Computed values

XeF4 (space group I4/m), at 4 GPa; rVV10 (remark: without LO-TO splitting); highest optical phonon frequency at Γ: 499 cm⁻¹
hexagonal Ba$_2$SrCl$_6$ (space group P$\bar{6}$2m, No. 189); PBEsol; formation energy per atom: -2.61 eV atom⁻¹